Crystal; Space group; Theory; Result
Sn4O3Se3Te2; No. 6; r²SCAN+rVV10; average distance between O and its 3 nearest neighbours 2.177 Å
TiPtSO3; No. 8; DFT-r2SCAN; "average distance between O and its 3 nearest neighbours 2.030 Å; average distance between S and its 3 nearest neighbours 2.350 Å"
Mn2CoS5O; Cm; r²SCAN+rVV10; "average distance between O and its 3 nearest neighbours 1.956 Å; average distance between S and its 3 nearest neighbours 2.296 Å"
TiPtS3O; Cm; DFT-r2SCAN; "average distance between O and its 3 nearest neighbours 2.079 Å; average distance between S and its 3 nearest neighbours 2.416 Å"